First-principles data

r²SCAN run on low-density a-InGaZnO4 model with ρ = 4.75 g·cm⁻³, O atom (neighbours Zn at 1.86 Å (which has 3 O), Zn at 1.95 Å (4 O), In at 2.05 Å (5 O); 2.68 Å from the defect) at interstitial H (charge 0; as H on metal; nearest metals Zn at 1.6 Å, In at 2.1 Å, Zn at 3.2 Å, In at 3.5 Å and Ga at 3.6 Å) (remark: a learned potential made the glass; the structure isn't a minimum in HSE06; this form is never the stable one in HSE06) finished: isotropic component of the ¹⁷O hyperfine tensor = -23.2 MHz, smallest-magnitude ¹⁷O A-tensor principal component = 1.0 MHz, principal value of A(¹⁷O) with the second-largest magnitude = 1.7 MHz, ¹⁷O hyperfine tensor eigenvalue of greatest magnitude = -72.2 MHz